Simulation summary

In2AsN (space group P4/mmm, No. 123) / SevenNet-0 (machine-learned potential) (remark: doubtful: the cell and its end members may not have kept one structure) / formation energy referenced to the Fm-3m phases of InN and InAs 506.2 meV atom⁻¹